Br₄Ce₃O₄Sc [Amm2] by r2SCAN+rVV10 → energy above hull 47 meV/atom, cohesive energy 6.03 eV/atom, density 5.79 g/cm³
CsCl-type GaRu, (100)-oriented surface, terminated by a half-occupied layer of Ga, with Ru beneath by r2SCAN → outer atoms move out from slab middle (Ga) -0.25 Å
ZrTi4N [C2/c], (001) surface, ending in half a plane of Zr over Ti by r2SCAN → tensile surface stress averaged over directions 1.6 N/m
4H-silicon carbide, interstitial nitrogen (Nᵢ) by HSE06 (remark: N_i can rearrange into a lower defect) → transition level above valence band (+2/+1) 0.12 eV, transition level below conduction band (+2/+1) 3.02 eV, transition level above valence band (+1/0) 0.96 eV, transition level below conduction band (+1/0) 2.18 eV, transition level above valence band (0/-1) 2.05 eV, transition level below conduction band (0/-1) 1.09 eV
Nb3Si [I-4], (100) surface, ending in Nb over Si by r2SCAN → work function 3.93 eV
IrO₆Y₃ [R3̄], nitrogen-for-oxygen substitution (N_O), crystallographic site 18f, atomic coordinates (0.03, 0.2, 0.89) by r2SCAN with HSE06 band edges (remark: further charges may be stable) → zero phonon line (electron capture at charge 0) 2.91 eV, relaxation energy (electron capture at charge 0) 0.71 eV, mean phonon energy (electron capture at charge 0) 72 meV, lower bound on the Huang Rhys factor (electron capture at charge 0) 9.9, classical barrier to nonradiative capture (electron capture at charge 0) 1.70 eV, emission peak if radiative (electron capture at charge 0) 2.20 eV
Cu₂Zn₀.₂₅Fe₀.₇₅GeSe₄ [I4̄2m], substitutionally disordered alloy by r2SCAN → mean nearest neighbour distances (Zn–Se) 2.47 Å, mean nearest neighbour distances (Fe–Se) 2.44 Å
PdSnYb [P6̄2m], (101̄0)-oriented surface, terminated by a half-occupied layer of PdSnYb, with Sn beneath by r2SCAN → tensile surface stress averaged over directions 0.8 N/m
Ho2Si4CN6 [P21/c], C on Si's site, site 4e at 0.5 0.52 0.25 by r2SCAN with HSE06 band edges → zero phonon line (electron capture at charge +2) 3.34 eV, relaxation energy (electron capture at charge +2) 2.62 eV, mean phonon energy (electron capture at charge +2) 34 meV, lower bound on the Huang Rhys factor (electron capture at charge +2) 77.5, classical barrier to nonradiative capture (electron capture at charge +2) 0.05 eV
As₂BaPd [Cmcm], (010)-oriented surface, As-terminated, with Ba beneath by r2SCAN → work function 4.45 eV
monoclinic praseodymium aluminum borate, (111̄)-oriented surface, terminated by 2 O, with O, Al, O and B₃O₂ beneath by r2SCAN → surface energy 0.95 J/m²
cubic perovskite cesium strontium fluoride, (110)-oriented surface, terminated by a half-occupied layer of F, with CsSrF beneath by r2SCAN → surface energy 0.45 J/m²
La5Ru19P12 [P-62m], (10-10) surface, ending in half a plane of Ru over LaRu3P2 by r2SCAN → work function 3.73 eV
AsBiCoO₅ [P1̄], (010)-oriented surface, terminated by a half-occupied layer of O, with Co beneath by r2SCAN+U → moment within spheres of topmost atoms (Co) 2.45 μB
Si₁.₈₈₉Te₁.₁₁₁N₄ [P6₃/m], substitutionally disordered alloy by HSE06 (remark: The cell didn't keep the structure that is given, since its atoms moved up to 1.8 Å from their sites, so its values are those of a distorted form) → calculated band gap 2.05 eV
zinc-blende AlAs [F-43m], neutral As vacancy, As-rich by r2SCAN → unrelaxed formation energy 5.03 eV, change of net moment 1 μB
Ho₂NiSn₆ [Cmmm], (010)-oriented surface, terminated by 2 Sn, with Ni beneath by r2SCAN → work function 4.38 eV
C₃Er₂Mo₂ [C2/m], (100)-oriented surface, C-terminated, with Er beneath by r2SCAN → work function 5.11 eV
ullmannite-type IrSbSe [P213], N on Se's site by r2SCAN with HSE06 band edges → emission width at 300 K (electron capture at charge 0) 0.39 eV
2H-tungsten diselenide [P6₃/mmc], tungsten–selenium divacancy (v_W–v_Se) by HSE06 (remark: a lower state of v_Se–v_W(-1) may be missing) → net spin moment (charge -1) 1 μB
Ba2GaNbO6 [Fm-3m], N on O's site, in the growth that favours it most by r2SCAN with HSE06 band edges → formation energy with Fermi level in mid gap 1.92 eV
O₉S₂Sb₂ [P4₁2₁2], (001)-oriented surface, O-terminated, with SbO beneath by r2SCAN → outer atoms move out from slab middle (O) -0.03 Å
post-perovskite MgGeO3 [Cmcm], Ge vacancy by r2SCAN with HSE06 band edges (remark: further charges may be stable) → transition level above valence band (-3/-4) 2.48 eV, transition level below conduction band (-3/-4) 2.25 eV
C₅N₃Zr₈ [R3̄m] by r2SCAN → formation energy -1.41 eV per atom